First-principles data

With HSE06, we obtain for a Sb dopant on a N site in wurtzite AlN [P6_3mc, #186] (charge +2, spin 1, about Cs symmetry, nucleus: Al with 3 N at 1.85 to 1.86 Å and 1 Sb at 2.44 Å, 2.44 Å from the atom with the most spin) (remark: the isotropic part lacks core polarization) an aluminum-27 A-tensor principal value closest to zero of -3.87 MHz, a principal ²⁷Al hyperfine coupling of second-largest magnitude of -8.66 MHz and a principal ²⁷Al hyperfine coupling of largest magnitude of -8.98 MHz.
With HSE06, we obtain for a complex of a F dopant on an O site and a F dopant on an O site in θ-Al2O3 [C2/m, #12] (charge -1, spin 1/2, on the O site with 3 Al at a mean 1.83 Å and the O site with 3 Al at a mean 1.79 Å, about C1 symmetry, nucleus: Al with 5 O at 1.88 to 2.04 Å, 2.86 Å from the atom with the most spin) (remark: the isotropic part lacks core polarization) an aluminum-27 A-tensor principal value closest to zero of 538 MHz, a principal ²⁷Al hyperfine coupling of second-largest magnitude of 538 MHz and a principal ²⁷Al hyperfine coupling of largest magnitude of 599 MHz.